First-principles data

Task: estimate the DFT-PBEsol result for the band of the symmetric Hf-O stretch of O bonded to C and Hf (mixed with the O-C stretch of CH3 bonded to O; one mode per cell) at the reacting site after the step O-Hf(OMe)3* + H2O → O-Hf(OH)(OMe)2* + MeOH (earlier: Hf(OMe)4 monomer binds at O-H and loses OMe as MeOH) on α-cristobalite SiO2(101) slab bearing 4.9 single silanols (≡Si-OH) per square nanometer of surface (1.6 nm² supercell) (remark: such values missed their lab check in r2SCAN+rVV10; the product may have lower forms; less sure, as it couples to atoms that were held).
Answer: harmonic wavenumber 498 cm-1

Task: estimate the r2SCAN ΔSCF on r2SCAN+rVV10 geometries result for a W atom (bonded to 4 N, and to O of the surface) of intact adsorbed W(NtBu)2(NMe2)2 on hydroxylated (-111) face of monoclinic-phase HfO2 bearing 2.3 terminal and 2.3 bridging OH groups per square nanometer (areal coverage of 0.57 per square nanometer) (remark: not checked against measurements; at best metastable, as a reacted form is lower; less sure for a transition metal in a compound).
Answer: core-level W 4f7/2 binding-energy shift (relative to W bonded to 4 N in gaseous W(NtBu)2(NMe2)2) 0.35 eV, initial-state part of the W 4f7/2 shift (relative to W bonded to 4 N in gaseous W(NtBu)2(NMe2)2) 1.25 eV and final-state (screening) part of the W 4f7/2 shift (relative to W bonded to 4 N in gaseous W(NtBu)2(NMe2)2) -0.90 eV

Q: What does r2SCAN+rVV10 give for single-layer CuInP2Se6 with the CuInP2S6 structure (at +2% biaxial strain, uniform polarization reversal at fixed lattice, starting with the dipole pointing up, s is the path length over all atoms) (remark: not checked against measurements)?
A: The electrostatic potential step at s = 0.24 Å (vacuum above minus below) is 0.35 V, the electrostatic potential step at s = 0.49 Å (vacuum above minus below) is 0.32 V, the electrostatic potential step at s = 0.75 Å (vacuum above minus below) is 0.25 V, the electrostatic potential step at s = 1.07 Å (vacuum above minus below) is 0.15 V, the electrostatic potential step at s = 1.34 Å (vacuum above minus below) is 0.07 V and the electrostatic potential step at s = 1.59 Å (vacuum above minus below) is 0.00 V.

Q: What does DFT-HSE06 give for Si on As's site with added H near the interface of Al2O3 on As-terminated In0.5Ga0.5As(001) (3.8 Å into the In0.5Ga0.5As from interface 1, the upper As-terminated (001) face of In0.5Ga0.5As against Al2O3) (remark: one site in one model; shallow levels aren't counted)?
A: The stable charge across the gap of In0.5Ga0.5As is 0.00 e.

Q: What does binary-encounter-Bethe (BEB) theory on G0W0 levels//ωB97X-D3(BJ) give for gaseous Zr(vinyl)Cl3 (name: trichloro(vinyl)zirconium) (remark: not checked against measurements)?
A: The peak total electron-impact ionization cross section is 19.5 Å² and the electron energy at the peak of the ionization cross section is 70 eV.

Task: estimate the binary-encounter-Bethe (BEB) theory on Hartree-Fock orbitals with an ωB97M-V threshold result for gaseous TeCl(OtBu) (name: (tert-butoxo)chlorotellurium) (remark: not checked against measurements).
Answer: electron energy at the peak of the ionization cross section 72 eV

Task: estimate the DFT-r2SCAN result for a Ga atom (bonded to 4 O; 3.03 Å from the defect) at an O vacancy with one H 4.4 Å away (charge +1; as H on metal; the missing O was bonded to 2 Ga and 1 Zn; the metals nearest to the vacant site are Ga at 1.8 Å, Ga at 2.0 Å, Zn at 2.7 Å, Zn at 2.9 Å and Zn at 3.2 Å) in amorphous InGaZnO4 (cooled at 3 K/ps) (remark: such values missed their lab check; a learned potential made the glass).
Answer: quadrupole coupling C_Q of ⁷¹Ga -19.7 MHz and field-gradient asymmetry η 0.43

Q: What does optB86b-vdW on r2SCAN geometries give for interstitial Co in Ni3Si in Pm-3m?
A: The magnetic moment of Co is 0.45 μB.

Q: What does PBEsol on r2SCAN geometries give for dissolved Ru in RhAl in Pm-3m (rich limits set by the pure elements or spontaneous vacancies, ignoring other compounds) (remark: the same calculation in r2SCAN missed its lab check)?
A: The equilibrium activation energy of diffusion by Rh vacancies, from its most stable site (Rh-rich) is 6.04 eV and the equilibrium activation energy of diffusion by Rh vacancies, from its most stable site (Al-rich) is 4.11 eV.

Q: What does r2SCAN on HSE06 geometries give for a defect pair of a substitutional gallium impurity at the silicon site and a substitutional gallium impurity at the silicon site (Ga_Si–Ga_Si) in 4H-carborundum (4H polytype, charge -1, spin 1/2, on the hexagonal site of Si and the hexagonal site of Si, about Cs symmetry, nucleus: C with 4 Si at 1.88 to 1.89 Å, 6.15 Å from the atom with the most spin, mean of 2 alike) (remark: in a test radical the isotropic part was over 25% off the all-electron value)?
A: The isotropic ¹³C hyperfine coupling a is 6.35 MHz and the axial ¹³C hyperfine coupling b (A∥ = a + 2b) is 2.72 MHz.

Q: What does rev-vdW-DF2 give for the reaction Ru(CH2CHCHCH2)(PhEt)* → Ru(CH2CHCHCH)(PhEt)* + H* on Ru(0001) precovered with 7.5 NH per nm² (1.59 nm² cell, PhEt: ethylbenzene) (remark: the layer has a lower arrangement that the search missed; the barrier may be far too high, as the path may not begin at the reactant's lowest pose)?
A: The zero-point correction to the forward barrier is -0.16 eV.

Task: estimate the B2GP-PLYP-D3(BJ)//ωB97X-D3(BJ) result for gaseous ScCl3(thf) (name: trichloro(tetrahydrofuran)scandium) (remark: not checked against measurements).
Answer: vertical ionization energy 10.77 eV, adiabatic ionization energy 9.79 eV, adiabatic electron affinity 0.33 eV and anion vertical detachment energy 1.14 eV

Task: estimate the DFT-HSE06 result for a Ge vacancy with added 2 H near the interface of pseudomorphic Si0.5Ge0.5 on Si(001) (located in Si0.5Ge0.5, interface 1 at a distance of 3.5 Å) (remark: one site in one model; shallow levels aren't counted).
Answer: stable charge with the Fermi level at the VBM of Si0.5Ge0.5 0.00 e and stable charge with the Fermi level at the CBM of Si0.5Ge0.5 -1 e

Q: What does HSE06 + one-dimensional multiphonon theory give for a defect pair of an oxygen vacancy and an oxygen vacancy (V_O–V_O) in hafnium zirconate in Pc, no. 7 (O site with Hf×2, Zr×1 at ⟨d⟩ = 2.11 Å plus O site with Hf×2, Zr×2 at ⟨d⟩ = 2.19 Å, spin moment 0 μB at q = +2, 1 μB at q = +1) (remark: from an extrapolated curve; near or past the s-wave limit, so it only shows fast capture; such values missed their lab check badly, and real capture can be far faster)?
A: The direct multiphonon capture cross-section at 300 K (electron capture at charge +2) is 1.9e-14 cm², the direct multiphonon capture cross-section at 150 K (electron capture at charge +2) is 1.9e-14 cm², the direct multiphonon capture cross-section at 450 K (electron capture at charge +2) is 2e-14 cm², the direct multiphonon capture coefficient at 300 K (electron capture at charge +2) is 1.6e-07 cm³/s and the activation energy of the capture cross-section near 300 K (electron capture at charge +2) is 0.00 eV.

Q: What does r2SCAN on r2SCAN+rVV10 geometries give for one N2 molecule in Ga2O3 glass (remark: not checked against measurements; a learned potential made the glass; for the intact gas, which may also react with the glass; in some cells one of the path's saddles is unconfirmed, so the barrier may be too low, or a lower path may be missing, or the barrier is only a lower bound for its path)?
A: The barrier to permeation (highest point of the easiest path through the glass, relative to the free gas, median over 5 cells) is 4.45 eV and the barrier to diffusion (highest point of the easiest path through the glass, relative to the lowest site, median over 5 cells) is 3.55 eV.

Q: What does PBEsol on HSE06 geometries give for an O vacancy (charge +2; 3.1 Å into the amorphous SiO2 from the interface; nearest its centre are Si at 2.3 Å, O at 2.5 Å and O at 2.6 Å) in a stack of amorphous Al2O3 film on amorphous SiO2 (remark: atoms' shifts narrowly missed their lab check; one small model of the interface; atoms move off their sites)?
A: The initial-state Si 2p binding-energy shift caused by the defect (one atom 2.3 Å from the defect's centre) is 1.75 eV, the initial-state O 1s binding-energy shift caused by the defect (one atom 2.5 Å from the defect's centre) is 1.65 eV, the initial-state O 1s binding-energy shift caused by the defect (one atom 2.6 Å from the defect's centre) is 0.86 eV, the initial-state O 1s binding-energy shift caused by the defect (one atom 2.7 Å from the defect's centre, the 3rd highest in value of 3 sorts there) is 0.75 eV, the initial-state O 1s binding-energy shift caused by the defect (one atom 2.7 Å from the defect's centre, the 2nd highest in value of 3 sorts there) is 0.92 eV and the initial-state O 1s binding-energy shift caused by the defect (one atom 2.7 Å from the defect's centre, the highest in value of 3 sorts there) is 1.41 eV.